DFT results

[r2SCAN+rVV10] FSG (SiOF) with 7 at.% F (modeled as Si36F8O68), one H2O molecule, solute at rest in its lowest-energy site in one amorphous cell, centred 3.23 Å from the nearest atom of the solute-free host, minimum solute–host separation r(H–F) = 2.33 Å (remark: the glass is a bond-switching model): highest harmonic normal-mode frequency of the gas species with the glass network fixed = 3830 cm⁻¹, rigid-host harmonic frequency ω of guest mode 2 (in descending order of frequency) = 3740 cm⁻¹, guest harm. vib. freq. (3rd highest, glass fixed) = 1630 cm⁻¹, guest harm. vib. freq. (4th highest, glass fixed) = 330 cm⁻¹, guest harm. vib. freq. (5th highest, glass fixed) = 300 cm⁻¹, guest harm. vib. freq. (6th highest, glass fixed) = 210 cm⁻¹
[r2SCAN+rVV10] low-density amorphous form of SiO2, one HF molecule, solute at rest in its lowest-energy site in one amorphous cell, centred 2.7 Å from the nearest atom of the solute-free host, minimum solute–host separation r(H–O) = 1.76 Å (remark: the glass is a bond-switching model): highest harmonic normal-mode frequency of the gas species with the glass network fixed = 3670 cm⁻¹, rigid-host harmonic frequency ω of guest mode 2 (in descending order of frequency) = 670 cm⁻¹, guest harm. vib. freq. (3rd highest, glass fixed) = 570 cm⁻¹, guest harm. vib. freq. (4th highest, glass fixed) = 170 cm⁻¹, guest harm. vib. freq. (5th highest, glass fixed) = 70 cm⁻¹, guest harm. vib. freq. (6th highest, glass fixed) = 50 cm⁻¹
[r2SCAN+rVV10] amorphous SiCN:H with a hydrogen content of 21 at.% (simulation cell Si46N32C26H28), one H2O molecule, at one cell's bottleneck, in a ring of 4 Si, 3 C and 1 N atoms, centred 1.4 Å from the nearest atom of the undisturbed glass, closest contact H to C 1.51 Å, at the transition state (remark: the glass is a bond-switching model; for the intact gas, which may also react with the glass; a lower path may be missing): highest harmonic normal-mode frequency of the gas species with the glass network fixed = 3000 cm⁻¹, rigid-host harmonic frequency ω of guest mode 2 (in descending order of frequency) = 2400 cm⁻¹, guest harm. vib. freq. (3rd highest, glass fixed) = 1610 cm⁻¹, guest harm. vib. freq. (4th highest, glass fixed) = 1180 cm⁻¹, guest harm. vib. freq. (5th highest, glass fixed) = 1010 cm⁻¹, guest harm. vib. freq. (6th highest, glass fixed) = 910 cm⁻¹
[r2SCAN+rVV10] organosilicate glass (SiCOH) with CH2 as a quarter of its bridges (modelled as Si32C16O48H32), one Cl2 molecule, at one cell's lowest site, centred 2.84 Å from the nearest atom of the undisturbed glass, closest contact Cl to O 2.66 Å, at rest (remark: the glass is a bond-switching model; for the intact gas, which may also react with the glass): highest harmonic normal-mode frequency of the gas species with the glass network fixed = 520 cm⁻¹, rigid-host harmonic frequency ω of guest mode 2 (in descending order of frequency) = 110 cm⁻¹, guest harm. vib. freq. (3rd highest, glass fixed) = 100 cm⁻¹, guest harm. vib. freq. (4th highest, glass fixed) = 90 cm⁻¹, guest harm. vib. freq. (5th highest, glass fixed) = 80 cm⁻¹, guest harm. vib. freq. (6th highest, glass fixed) = 60 cm⁻¹
[r2SCAN+rVV10] low-k organosilicate glass (SiCOH) with a 1:1 CH3:Si ratio (Si22C22O33H66 supercell), one Ne atom, solute at rest in its lowest-energy site in one amorphous cell, centred 2.48 Å from the nearest atom of the solute-free host, minimum solute–host separation r(Ne–H) = 2.69 Å (remark: the glass is a bond-switching model): highest harmonic normal-mode frequency of the gas species with the glass network fixed = 70 cm⁻¹, rigid-host harmonic frequency ω of guest mode 2 (in descending order of frequency) = 60 cm⁻¹, guest harm. vib. freq. (3rd highest, glass fixed) = 40 cm⁻¹
[r2SCAN+rVV10] phosphosilicate glass with one P to eight Si (modelled as Si32P4O74), one HCl molecule, at one cell's lowest site, centred 2.96 Å from the nearest atom of the undisturbed glass, closest contact H to O 1.76 Å, at rest (remark: the glass is a bond-switching model; for the intact gas, which may also react with the glass): highest harmonic normal-mode frequency of the gas species with the glass network fixed = 2360 cm⁻¹, rigid-host harmonic frequency ω of guest mode 2 (in descending order of frequency) = 670 cm⁻¹, guest harm. vib. freq. (3rd highest, glass fixed) = 590 cm⁻¹, guest harm. vib. freq. (4th highest, glass fixed) = 120 cm⁻¹, guest harm. vib. freq. (5th highest, glass fixed) = 100 cm⁻¹, guest harm. vib. freq. (6th highest, glass fixed) = 80 cm⁻¹
[r2SCAN+rVV10] amorphous hydrogenated silicon carbide (a-SiC:H) containing 42 at.% hydrogen (Si40C44H60 model), one Ar atom, solute at rest in its lowest-energy site in one amorphous cell, centred 2.85 Å from the nearest atom of the solute-free host, minimum solute–host separation r(Ar–H) = 2.86 Å (remark: the glass is a bond-switching model): highest harmonic normal-mode frequency of the gas species with the glass network fixed = 60 cm⁻¹, rigid-host harmonic frequency ω of guest mode 2 (in descending order of frequency) = 50 cm⁻¹, guest harm. vib. freq. (3rd highest, glass fixed) = 30 cm⁻¹
[r2SCAN+rVV10] amorphous Si42C10O64 cell representing H-free SiOC with 9 at.% C, one HCl molecule, at the top of the barrier for crossing a ring of 9 Si and 9 O at one periodic cell's bottleneck, centred 2.43 Å from the nearest atom of the undisturbed structure, closest gas–glass contact H–O 2.16 Å (remark: the glass is a bond-switching model; for the intact gas, which may also react with the glass; the top is approximate, as no saddle converged): highest harmonic normal-mode frequency of the gas species with the glass network fixed = 2920 cm⁻¹, rigid-host harmonic frequency ω of guest mode 2 (in descending order of frequency) = 510 cm⁻¹, guest harm. vib. freq. (3rd highest, glass fixed) = 280 cm⁻¹, guest harm. vib. freq. (4th highest, glass fixed) = 210 cm⁻¹, guest harm. vib. freq. (5th highest, glass fixed) = 170 cm⁻¹
[r2SCAN+rVV10] borophosphosilicate glass with three B and two P to 14 Si (modelled as Si28B6P4O75), one NH3 molecule, at one cell's lowest site, centred 2.04 Å from the nearest atom of the undisturbed glass, closest contact N to B 1.61 Å, at rest (remark: the glass is a bond-switching model): highest harmonic normal-mode frequency of the gas species with the glass network fixed = 3490 cm⁻¹, rigid-host harmonic frequency ω of guest mode 2 (in descending order of frequency) = 3410 cm⁻¹, guest harm. vib. freq. (3rd highest, glass fixed) = 3230 cm⁻¹, guest harm. vib. freq. (4th highest, glass fixed) = 1650 cm⁻¹, guest harm. vib. freq. (5th highest, glass fixed) = 1600 cm⁻¹, guest harm. vib. freq. (6th highest, glass fixed) = 1370 cm⁻¹
[r2SCAN+rVV10] amorphous carbon-doped silicon oxide (SiCOH) with a methyl/Si molar ratio of two thirds (represented by Si27C18O45H54), one CH4 molecule, at the transition state in the bottleneck of one cell, centered 2.17 Å from the nearest atom of the unperturbed glass, shortest contact H···H 2.23 Å (remark: the glass is a bond-switching model): guest harm. vib. freq. (7th highest, glass fixed) = 1330 cm⁻¹, guest harm. vib. freq. (8th highest, glass fixed) = 1320 cm⁻¹, guest harm. vib. freq. (9th highest, glass fixed) = 1310 cm⁻¹, guest harm. vib. freq. (10th highest, glass fixed) = 310 cm⁻¹, guest harm. vib. freq. (11th highest, glass fixed) = 260 cm⁻¹, guest harm. vib. freq. (12th highest, glass fixed) = 210 cm⁻¹
[r2SCAN+rVV10] amorphous SiO2 with one OH group per six Si atoms (Si36O75H6 model), one CH4 molecule, at one cell's bottleneck, in a ring of 10 Si and 10 O atoms, centred 0.72 Å from the nearest atom of the undisturbed glass, closest contact H to H 1.77 Å, at the transition state (remark: the glass is a bond-switching model): highest harmonic normal-mode frequency of the gas species with the glass network fixed = 3240 cm⁻¹, rigid-host harmonic frequency ω of guest mode 2 (in descending order of frequency) = 3230 cm⁻¹, guest harm. vib. freq. (3rd highest, glass fixed) = 3190 cm⁻¹, guest harm. vib. freq. (4th highest, glass fixed) = 3070 cm⁻¹, guest harm. vib. freq. (5th highest, glass fixed) = 1610 cm⁻¹, guest harm. vib. freq. (6th highest, glass fixed) = 1560 cm⁻¹
[r2SCAN+rVV10] OSG (SiCOH) with one methyl group per three Si atoms (modeled as Si30C10O55H30), one CO molecule, solute at rest in its lowest-energy site in one amorphous cell, centred 3.34 Å from the nearest atom of the solute-free host, minimum solute–host separation r(C–H) = 2.93 Å (remark: the glass is a bond-switching model): highest harmonic normal-mode frequency of the gas species with the glass network fixed = 2190 cm⁻¹, rigid-host harmonic frequency ω of guest mode 2 (in descending order of frequency) = 120 cm⁻¹, guest harm. vib. freq. (3rd highest, glass fixed) = 80 cm⁻¹, guest harm. vib. freq. (4th highest, glass fixed) = 60 cm⁻¹, guest harm. vib. freq. (5th highest, glass fixed) = 50 cm⁻¹, guest harm. vib. freq. (6th highest, glass fixed) = 30 cm⁻¹
[r2SCAN+rVV10] Si4O5N2 glass, one CH4 molecule, solute at rest in its lowest-energy site in one amorphous cell, centred 2.63 Å from the nearest atom of the solute-free host, minimum solute–host separation r(H–O) = 2.17 Å (remark: a learned potential made the glass): highest harmonic normal-mode frequency of the gas species with the glass network fixed = 3230 cm⁻¹, rigid-host harmonic frequency ω of guest mode 2 (in descending order of frequency) = 3180 cm⁻¹, guest harm. vib. freq. (3rd highest, glass fixed) = 3140 cm⁻¹, guest harm. vib. freq. (4th highest, glass fixed) = 3040 cm⁻¹, guest harm. vib. freq. (5th highest, glass fixed) = 1560 cm⁻¹, guest harm. vib. freq. (6th highest, glass fixed) = 1560 cm⁻¹
[r2SCAN+rVV10] amorphous Si:H at 10 at.% H concentration (cell composition H12Si108), one NO molecule, single-cell bottleneck, center-to-nearest-atom distance 1.35 Å in the pristine glass, closest approach 2.09 Å between O and H, evaluated at the transition state (remark: a learned potential made the glass; the search can miss sites where the gas takes an electron or reacts; for the intact gas, which may also react with the glass; the gas reacts beyond the saddle): highest harmonic normal-mode frequency of the gas species with the glass network fixed = 1790 cm⁻¹, rigid-host harmonic frequency ω of guest mode 2 (in descending order of frequency) = 270 cm⁻¹, guest harm. vib. freq. (3rd highest, glass fixed) = 190 cm⁻¹, guest harm. vib. freq. (4th highest, glass fixed) = 160 cm⁻¹, guest harm. vib. freq. (5th highest, glass fixed) = 150 cm⁻¹
[r2SCAN+rVV10] SiBCN (amorphous, 8 at% H, model formula Si28B24N54C8H10), one H2 molecule, guest stationary in the most stable position of one cell, its centre 2.39 Å from the nearest atom of the empty glass, nearest guest–host pair H–H at 2.31 Å (remark: the glass is a bond-switching model; for the intact gas, which may also react with the glass): highest harmonic normal-mode frequency of the gas species with the glass network fixed = 4300 cm⁻¹, rigid-host harmonic frequency ω of guest mode 2 (in descending order of frequency) = 390 cm⁻¹, guest harm. vib. freq. (3rd highest, glass fixed) = 340 cm⁻¹, guest harm. vib. freq. (4th highest, glass fixed) = 210 cm⁻¹, guest harm. vib. freq. (5th highest, glass fixed) = 170 cm⁻¹, guest harm. vib. freq. (6th highest, glass fixed) = 130 cm⁻¹
[r2SCAN+rVV10] HfO2 glass, one H2 molecule, solute at rest in its lowest-energy site in one amorphous cell, centred 2.41 Å from the nearest atom of the solute-free host, minimum solute–host separation r(H–O) = 2.20 Å (remark: a learned potential made the glass; for the intact gas, which may also react with the glass): highest harmonic normal-mode frequency of the gas species with the glass network fixed = 4150 cm⁻¹, rigid-host harmonic frequency ω of guest mode 2 (in descending order of frequency) = 800 cm⁻¹, guest harm. vib. freq. (3rd highest, glass fixed) = 610 cm⁻¹, guest harm. vib. freq. (4th highest, glass fixed) = 530 cm⁻¹, guest harm. vib. freq. (5th highest, glass fixed) = 490 cm⁻¹, guest harm. vib. freq. (6th highest, glass fixed) = 320 cm⁻¹
[r2SCAN+rVV10] amorphous hydrogenated silicon nitride (SiN:H) with 20 atomic percent hydrogen (simulation cell Si44N62H26), one Ar atom, TS structure at one cell's bottleneck, ring: 6 Si and 6 N, center to nearest atom of undisturbed glass: 1.03 Å, shortest contact: Ar–H 2.16 Å (remark: the glass is a bond-switching model): highest harmonic normal-mode frequency of the gas species with the glass network fixed = 320 cm⁻¹, rigid-host harmonic frequency ω of guest mode 2 (in descending order of frequency) = 260 cm⁻¹
[r2SCAN+rVV10] hydrogenated amorphous silicon carbonitride (SiCN:H) with 39% H (modelled as Si36N22C28H54), one triplet O2 molecule, at one cell's lowest site, centred 2.19 Å from the nearest atom of the undisturbed glass, closest contact O to H 2.48 Å, at rest (remark: the glass is a bond-switching model; the search can miss sites where the gas takes an electron or reacts): highest harmonic normal-mode frequency of the gas species with the glass network fixed = 1600 cm⁻¹, rigid-host harmonic frequency ω of guest mode 2 (in descending order of frequency) = 120 cm⁻¹, guest harm. vib. freq. (3rd highest, glass fixed) = 100 cm⁻¹, guest harm. vib. freq. (4th highest, glass fixed) = 70 cm⁻¹, guest harm. vib. freq. (5th highest, glass fixed) = 70 cm⁻¹, guest harm. vib. freq. (6th highest, glass fixed) = 50 cm⁻¹